First-principles data

Li9RhPt6Al20 in C2/m, (223) surface by r²SCAN+rVV10 -> vacuum work function 3.75 eV
Ti2TaPtC2Bi(001) surface in No. 10 by DFT (r2SCAN) -> vacuum work function 4.19 eV